{"compound": "Sc4SnN2Se", "space_group": "No. 187", "system": "lattice parameters set to Sc4SnC2Se values", "method": "HISS", "DOS within ~0.2 eV of EF [states/eV per atom]": 0.304}
{"compound": "Co7Al", "space_group": "No. 225", "system": "-1.5% [001] uniaxial strain", "method": "GGA-PBEsol", "DOS within ~0.2 eV of EF [states/eV per atom]": 1.324, "spin polarization near the Fermi level [%]": -61.77, "maximum spin magnetic moment on a single atom [μB]": 1.466, "strain energy [meV per atom]": 1.064, "applied uniaxial stress (σ > 0 for tension) [GPa]": -1.971}
{"compound": "Pd3S2", "space_group": "R32", "method": "r2SCAN-L", "DOS within ~0.2 eV of EF [states/eV per atom]": 0.395}
{"compound": "SrHg2Al2", "space_group": "No. 139", "method": "HSE12s", "DOS within ~0.2 eV of EF [states/eV per atom]": 0.319}
{"compound": "RuSn2", "space_group": "I4/mcm", "system": "+2% biaxial strain in the (110) plane, other dimensions held", "method": "HISS", "DOS within ~0.2 eV of EF [states/eV per atom]": 0.441, "strain energy [meV per atom]": 15.64, "mean in-plane stress (negative in compression) [GPa]": 6.271}
{"compound": "Ti3MoSi2", "space_group": "P-3m1", "system": "on the lattice of Ti3MoAl2", "method": "HISS", "DOS within ~0.2 eV of EF [states/eV per atom]": 0.514}
{"compound": "LaRh2B2O", "space_group": "No. 139", "system": "shear strain of +3% between the [110] and [001] directions", "method": "GGA-PBEsol", "DOS within ~0.2 eV of EF [states/eV per atom]": 0.357, "strain energy [meV per atom]": 3.265, "shear stress [GPa]": 2.794}
{"compound": "Hf2TiSe3Te3", "space_group": "No. 156", "system": "external pressure of 2 GPa", "method": "r²SCAN", "DOS within ~0.2 eV of EF [states/eV per atom]": 0.235}
{"compound": "CuPt4", "space_group": "I4/m", "system": "+1.6% biaxial strain in the (001) plane", "method": "DFT-LDA", "DOS within ~0.2 eV of EF [states/eV per atom]": 1.203, "strain energy [meV per atom]": 4.203, "mean in-plane stress (negative in compression) [GPa]": 2.847}
{"compound": "TiZr2MoN4", "space_group": "No. 156", "system": "lattice parameters set to TiNb2MoN4 values", "method": "HSEsol", "DOS within ~0.2 eV of EF [states/eV per atom]": 0.191, "spin polarization near the Fermi level [%]": -12.06, "maximum spin magnetic moment on a single atom [μB]": 0.452}
{"compound": "BaGa4Ge3", "space_group": "No. 123", "method": "r²SCAN", "DOS within ~0.2 eV of EF [states/eV per atom]": 0.298}
{"compound": "TiNbVW", "space_group": "No. 216", "system": "+1.5% biaxial strain parallel to (001), zero out-of-plane strain", "method": "r²SCAN", "DOS within ~0.2 eV of EF [states/eV per atom]": 1.659, "Fermi velocity averaged over the Fermi surface [10⁵ m/s]": 3.725, "strain energy [meV per atom]": 9.152, "mean in-plane stress (negative in compression) [GPa]": 5.936}
{"compound": "Ca2CuO3", "space_group": "No. 71", "system": "+1% [001] uniaxial strain", "method": "TPSS", "DOS within ~0.2 eV of EF [states/eV per atom]": 0.122}
{"compound": "Ti4Fe", "space_group": "I4/m", "system": "-0.8% biaxial strain in the (001) plane", "method": "r²SCAN", "DOS within ~0.2 eV of EF [states/eV per atom]": 1.217, "strain energy [meV per atom]": 1.637, "mean in-plane stress (negative in compression) [GPa]": -2.083}
{"compound": "SrAlN", "space_group": "P4/nmm", "method": "HSE", "DOS within ~0.2 eV of EF [states/eV per atom]": 0.152}
{"compound": "MoRuIrO6", "space_group": "No. 156", "system": "-1% equibiaxial strain in (0001)", "method": "PBEsol+U", "DOS within ~0.2 eV of EF [states/eV per atom]": 0.284, "spin polarization near the Fermi level [%]": 7.16, "maximum spin magnetic moment on a single atom [μB]": 1.885}